Calculated properties

Formula & Space group & Method & Volume [Å³ per atom] \\
\hline
MgAg4Zn2Ga2 & C2/m & r²SCAN & 16.5 \\